| Crystal | System | Theory | Remark | r(Ge-Si) [Å] | d_min(Ge–Ge) [Å] | d_max(Ge–Ge) [Å] |
|---|---|---|---|---|---|---|
| H:Si0.5Ge0.5(100)-(2×1) with both atoms of every dimer singly H-terminated | surface Ge atom (bonded to Si and 3 Ge; 1.2 Å below the surface's top heavy atom; one of 3 alike) | r2SCAN+rVV10 | one random arrangement of the alloy | 2.39 | 2.43 | 2.46 |